Compound  Case  Functional  Minimum Hf(molecule)–H(inhibitor) distance [Å]  Vertical distance of the precursor's Hf above the undisturbed layer's highest heavy atom [Å]  net QTAIM (Bader) charge of the adsorbed species [e]
clean W(110) surface  HfI4 adsorbed on a full inhibitor layer of acetylacetone (enol) (bound by Hacac → C5H7O2* + ½ H2; 2.7 per nm²), 1.48 nm² supercell  r2SCAN+rVV10  2.83  3.2  0.02